DFT results

formula & symmetry & method & remark & alloy formation enthalpy from the Immm parent compounds MgFe$_2$O$_3$ and CaFe$_2$O$_3$ [meV per atom] \\
\hline
CaMgFe$_4$O$_6$ & C2/m, No. 12 & MACE-MPA-0 (machine-learned potential) & doubtful: the cell and its end members may not have kept one structure & -0.286 \\